Computed values

trigonal Co₂RhMo (112̄0) surface (P3m1), 8.0 Å film
functional: HSE06
magnetic moment: 1.17 μ_B/atom